DFT results

According to r2SCAN+rVV10//rev-vdW-DF2, the loss of one N(CH₃)₂ ligand from Al(N(CH₃)₂)2(acac)* to form Al(N(CH₃)₂)(acac)* and N(CH₃)₂* on the Al/Ru termination of RuAl(110) (acac: acetylacetonate) (remark: the same calculation in rev-vdW-DF2 missed its lab check; the slab's lower magnetic state isn't used) has an activation barrier from the adsorbed reactant of 1.00 eV and an energy of the transition state relative to the gas-phase reactant of -2.36 eV.

At the RPBE//rev-vdW-DF2 level, the reaction Si2Cl6* → 2 SiCl3* on Ni/Si-terminated NiSi(111) precovered with 5.2 Cl per nm² (1.16 nm² cell) (remark: the search may have missed a lower arrangement of the layer; only an estimate, as no saddle converged; the reactant is unbound in this method, so this means little) shows an activation barrier from the adsorbed reactant of 3.90 eV.